Formula; System; Theory; Remark; Result
hydroxylated α-cristobalite SiO₂(101) (4.9 OH/nm², single silanols); "etch step H(g) → H (on the site's own Si), with the surface's Si-C parted (the first reaction of H• near the Si-O back bond of (*CH2)2(*O)SiF; CH2 in place of two of the site's O neighbours), 1.63 nm² surface cell"; r2SCAN+rVV10; not checked against measurements; "ΔE_ads prior to reaction (< 0 when bound) -0.11 eV; reaction energy from separated reactants to product 0.03 eV"
hydroxylated monoclinic HfO2(-111), with 2.3 terminal OH and 2.3 bridging OH per nm²; reaction O-H* + SiMeCl3 → O-SiMeCl2* + HCl (first ligand exchange), 1.31 nm² cell; r2SCAN+rVV10; "not checked against measurements; that state lies past the path's highest saddle"; ΔE_ads of the pre-reaction complex (negative when bound) -1.34 eV